Computed values

## interstitial O near the interface of amorphous HfO2 on amorphous InGaZn4O7, 1.0 Å into the amorphous InGaZn4O7 from interface 2, bonded to 2 O at charge +2, bonded to 2 Hf + 1 Zn at charge -2
DFT (r2SCAN) results
remark: one site in one model; one charge is only metastable; the glass itself may hold the carrier; the defect moves or rebonds away from this site; not converged with the cell's size; its depth differs with its charge; the same calculation in HSE06 missed its lab check
thermodynamic transition level ε(0/-1) relative to the valence band maximum of amorphous InGaZn4O7: 1.34 eV